Calculated properties

vacuum-separated Hf0.5Zr0.5O2 (100) slab containing 6 cation planes and constructed from the antipolar orthorhombic structure (space group Pbca), Miller indices referred to a 10.0 × 5.2 × 5.1 Å cell, alternating Hf and Zr planes, 2 O replaced by NH per 27 Å² cell on each surface; r2SCAN+rVV10 (remark: not checked against measurements; sensitive to the arrangement of H); vacuum-level difference ΔE_vac between the two sides (absolute value) 0.00 eV; ΔIP vs. bare film (bulk VBM reference, mean of both surfaces) -1.54 eV
isolated slab with 6 metal-atom layers built from bulk P21/c HfO2 in the (010) orientation, 2 HCl(ads) per side per cell, cell area 26 Å²; LDA on r2SCAN+rVV10 geometries (remark: not checked against measurements; sensitive to the arrangement of H); vacuum-level difference ΔE_vac between the two sides (absolute value) 0.00 eV
unsupported (001) nanosheet comprising 4 cationic layers of t-ZrO2 (P42/nmc), indexing cell 3.6 Å × 3.6 Å × 5.2 Å, H2O uptake of 2 per 26 Å² per side; r2SCAN+rVV10 (remark: not checked against measurements; the film left that phase as it relaxed, and what it became depends on the search; sensitive to the arrangement of H); vacuum-level difference ΔE_vac between the two sides (absolute value) 0.00 eV